Q: What does LDA give for rhombohedral CdHfBr<sub>6</sub> in R3 (remark: doubtful: it includes the strain energy of another functional's geometry)?
A: The ΔH<sub>f</sub> is -1.49 eV atom⁻¹.

Q: What does Stillinger-Weber (force field) give for hexagonal HgZn<sub>2</sub>Te<sub>3</sub> in P6<sub>3</sub>mc?
A: The Hill-averaged shear modulus G<sub>H</sub> is 18.15 GPa, the E<sub>VRH</sub> is 48.48 GPa, the single-crystal elastic constant C11 is 79.13 GPa, the single-crystal elastic constant C12 is 38.75 GPa, the single-crystal elastic constant C13 is 33.67 GPa and the single-crystal elastic constant C33 is 72.93 GPa.

Task: estimate the Stillinger-Weber (force field) result for trigonal CdZnS<sub>2</sub> in P3m1 (uniaxial [0001] strain of +1%).
Answer: elastic strain energy 0.722 meV/atom and uniaxial stress σ (positive in tension) 1.034 GPa

Q: What does PBEsol give for orthorhombic HfNiSi<sub>2</sub> in Pmn2<sub>1</sub> ((001) in-plane biaxial strain of +1.5%)?
A: The volume is 14.0 A^3/atom.

Task: estimate the PBEsol result for a sheet of NiBrI (remark: doubtful).
Answer: electron affinity 4.75 eV

Q: What does PBEsol give for monoclinic SnSi<sub>2</sub>GeO<sub>8</sub> in C2?
A: The volume is 15.2 A^3/atom.

Q: What does HSE06 give for a two-dimensional crystal of MgCdCl₄?
A: The calculated band gap is 5.85 eV.

Q: What does LDA give for trigonal Ge<sub>2</sub>Y<sub>2</sub>Te<sub>5</sub> in P-3m1 (remark: doubtful: it includes the strain energy of another functional's geometry)?
A: The ΔH<sub>f</sub> is -0.76 eV atom⁻¹.

Q: What does SevenNet-l3i5 (machine-learned potential) give for cubic TiLi<sub>2</sub>Al in Fm-3m?
A: The longitudinal wave velocity of the polycrystalline aggregate is 5.099 km/s, the transverse elastic wave velocity in the polycrystal is 2.924 km/s and the Debye temperature (elastic) is 391.6 K.

Q: What does PET-OMat-S (machine-learned potential) give for tetragonal AuCuFe<sub>2</sub>As<sub>2</sub> in P-4m2?
A: The single-crystal elastic constant C11 is 12.18 GPa, the single-crystal elastic constant C12 is 229.0 GPa, the single-crystal elastic constant C13 is 88.77 GPa, the single-crystal elastic constant C33 is 176.3 GPa and the single-crystal elastic constant C44 is 20.57 GPa.

Q: What does SevenNet-l3i5+D3(BJ) (machine-learned potential) give for In₆TeSSe₄ in Cm?
A: The volume is 27.0 A^3/atom.

Task: estimate the r2SCAN+rVV10 result for rhombohedral LaGaIn<sub>2</sub>O<sub>6</sub> in R3.
Answer: volume 12.5 A^3/atom

Task: estimate the rev-vdW-DF2 result for α-PbO in P4/nmm.
Answer: unit-cell parameter a 4.033 Å, unit cell dimension c 5.039 Å, crystallographic density D<sub>x</sub> 9.046 g cm⁻³, mean nearest-neighbour distance 2.341 Å, smallest first-neighbour distance of oxygen 2.341 Å and maximum distance from O to its first-shell neighbors 2.341 Å
In the lab, PbO (P4/nmm) shows a = 3.98, c = 5.023 Å (α-PbO litharge, tetragonal) and a density of 9.355 g/cm³ (tetragonal).

Task: estimate the rigid-ion Morse (force field) result for cubic CaZrO3 in Pm-3m.
Answer: lowest optical phonon frequency at Γ (imaginary shown as negative) -92.63 cm⁻¹

Q: What does PBEsol give for hexagonal LiAg<sub>3</sub> in P6<sub>3</sub>/mmc ((0001) in-plane biaxial strain of +3%)?
A: The Fermi-level density of states is 0.304 states/eV per atom, the elastic strain energy is 10.38 meV/atom and the avg. in-plane stress (+ = tension) is 3.529 GPa.

Q: What does rSCAN give for trigonal Ga<sub>3</sub>AlSb<sub>4</sub> in P3m1?
A: The calculated direct band gap is 0.409 eV.